La$_{2}$AgSi in P2$_{1}$/m, neutral silicon interstitial, 32 atoms per supercell, pure elements as reference / HSE06 (remark: doubtful: it includes the strain energy of another functional's geometry) / E$_{form}$ -0.21 eV
Ca$_{3}$PtGa$_{3}$Sn$_{2}$ in P31m, neutral tin-on-gallium antisite, 27 atoms per supercell, pure elements as reference / PET-OMat-S (machine-learned potential) / E$_{form}$ 0.02 eV
ScHf5N6 in C2/m, neutral Sc-on-Hf antisite (site 2 of 3), 36-atom cell, from the pure elements / r2SCAN+SOC (remark: doubtful: it includes the strain energy of another functional's geometry) / E$_{form}$ -1.04 eV
Nb$_{5}$Ru in P4/mmm, neutral ruthenium vacancy, 24-atom cell, Nb-rich growth conditions / SCAN (remark: doubtful: it includes the strain energy of another functional's geometry) / E$_{form}$ 2.19 eV